negatively charged NV center in diamond with two cap germanium atoms, a strain of (+1, +1, 0)% and 0.57% carbon-13 abundance by VASP (PBE) and PyCCE => ¹³C isotropic hyperfine constant a at the C1 site 89.8 MHz, number of nuclear quantum memories per colour centre 0.176, T_2* 4.25 µs, Hahn-echo coherence time T_2 1.70 ms
VV⁰ in 3C-SiC with side C at (+1.5, +1.5, 0)% strain, 2.2% ¹³C and 0.8% ²⁹Si by our DFT code (PBE, 216 sites) and PyCCE => ¹³C isotropic hyperfine constant a at the C1 site 49.2 MHz, number of nuclear quantum memories per colour centre 0.465, T_2* 1.53 µs